First-principles data

- bare tetragonal SrTiO3(001), SrO-ended, ordered monolayer of the phosphonic acid C12H27O3P (R-PO(OH)2 → RPO3H* + H*, R = dodecyl, H* on a surface anion): optB88-vdW on rev-vdW-DF2 geometries (remark: not checked against measurements; a small difference, which magnifies errors; at one density or more, protons moved, so the layer isn't quite the equation's product; at one density or more, includes a rearrangement of the surface) reaction energy per additional molecule as coverage goes from 2.20 to 3.30 nm⁻² (negative if favourable) -4.5 eV, reaction energy per additional molecule as coverage goes from 3.30 to 4.95 nm⁻² (negative if favourable) -3.5 eV